Nb$_{10}$Ge$_6$S in No. 162 / r²SCAN / formation energy per atom: -0.62 eV/atom
LuMnSn$_2$ in No. 11 / r²SCAN / bulk modulus: 60 GPa
layered perovskite La$_2$Ti$_2$O$_7$ in No. 4 / r2SCAN (on a learned potential's structures, which DFT didn't relax again where its forces were small, with any size correction from that potential's own relaxations) (remark: here with no correction for the supercell's size) / 3D percolation barrier for interstitial H migration: 1.109 eV
In24WSi23O72 in C2 / HSE06 / computed bandgap: 1.29 eV